Computed values

Crystal	Symmetry	System	Method	Result
rock-salt TaO	-	-	r2SCAN	volumetric mass density 14.70 g/cm^3; E_compound − E_competing phases 1219 meV per atom; atomisation energy per atom 6.36 eV/atom; D(E_F) 0.61 per eV per atom
cubic SrHfO3	Pm-3m	-	PBE	volume per atom 14.3 Å³ per atom
Y(OH)S·H2O	Pmm2	-	r2SCAN+rVV10	calculated band gap E_g 3.66 eV
TlInO2	R-3m, no. 166	-	r2SCAN	formation energy -1.34 eV/atom
Pb2(SO4)F2	C2/c, no. 15	-	HSE06	calculated minimum vertical gap between the valence and conduction bands 5.14 eV
ThUSb2N2	P4/nmm, no. 129	-	r2SCAN	volume per atom 22.5 Å³ per atom
RbSc(CN2)2	R-3m, no. 166	-	r2SCAN	volume per atom 14.6 Å³ per atom
La2Al3I12Br3	R32	-	HSE06	calculated band gap E_g 4.27 eV
AgHgAlI6	Fdd2, no. 43	-	HSE06	calculated band gap E_g 2.77 eV
AlVO4	P6422	no spin	r2SCAN	volume per atom 17.0 Å³ per atom
GdSbTe	P4/nmm	-	r2SCAN+rVV10	volumetric mass density 7.95 g/cm^3; E_compound − E_competing phases -95 meV per atom; atomisation energy per atom 4.51 eV/atom; D(E_F) 0.19 per eV per atom
Hf(AsO4)Cl	P4/nmm, no. 129	gap: HSE06, wavelength: 589, thickness: 500	r2SCAN	calculated Kane energy E_P of the lowest direct interband transition 0.00 eV
Li3BN2	P42/mnm, no. 136	-	PBE	bulk modulus K 70 GPa
K2NaTlF6	Fm-3m, no. 225	-	HSE06	volume per atom 16.8 Å³ per atom
Sr3Ni2O6	R-3c, no. 167	-	HSE06	formation energy -2.09 eV/atom
Li2OsF6	P42/mnm, no. 136	-	r2SCAN	maximum magnetic moment on an individual atom 1.00 μB; J_s 0.00 T; energy gain of the FM state over the most stable alternative spin configuration -1 meV per magnetic atom